{"compound": "thermal MoSi2 ALD (MoBr4 → SiH3Cl) on the Si-terminated (10-11) face of hexagonal-phase MoSi2", "system": "doses: 10 Pa for 2 s then 100 Pa for 10 s, with 5 s purges", "method": "a mean-field microkinetic model on rev-vdW-DF2 (worse than guessing on published processes)", "remark": "this model missed its lab check; growth from the precursor alone may be false; some by-products' volatility is assumed; saturation is unsure, as dense layers rebuild the surface; self-limited growth; the amount may depend on the film's assumed reach", "net growth per cycle (GPC) of Mo at 300 °C [atoms/nm²]": 7.3, "net growth per cycle (GPC) of Si at 300 °C [atoms/nm²]": 15, "net growth per cycle (GPC) of Mo at 400 °C [atoms/nm²]": 17, "net growth per cycle (GPC) of Si at 400 °C [atoms/nm²]": 35}